First-principles data

PBE0-D3(BJ) predicts that the gas-phase reaction Mg(acac)2(NHMe2) → Mg(acac)2 + HNMe2 (acac: acetylacetonato) has a d(Mg-N) to the leaving ligand in the reactant of 2.186 Å, a cumulative Wiberg-Mayer bond order of the leaving ligand to the remaining fragment of 0.12, a relaxed force constant of the bond that breaks of 74 N/m, a total Bader charge of the departing ligand in the reactant complex of 0.03 e and a D_e to unrelaxed fragments of 114 kJ/mol.